crystal; symmetry; system; method; remark; quadrupole coupling eQVzz/h of ⁶⁹Ga [MHz]; net spin on the atom (in its Voronoi cell) [electrons]
wurtzite GaN; P6₃mc, hexagonal; missing Ga atom next to substitutional F on the N site, charge +2, spin 3/2, about Cs symmetry, nucleus: Ga with 4 N at 1.93 to 1.94 Å, 1.93 Å from the atom with the most spin; r2SCAN on HSE06 geometries; "a state with opposed spins is lower; the ground state is unsure"; 7.20; -0.006
β-Ga₂O₃; C2/m, monoclinic; substitutional Zn on the Ga site, charge 0, spin 1/2, on the Ga site with 4 O at a mean 1.84 Å, about Cs symmetry, nucleus: Ga with 6 O at 1.92 to 2.08 Å, 2.05 Å from the atom with the most spin, mean of 2 alike; PBEsol on HSE06 geometries; -; 10.8; -0.005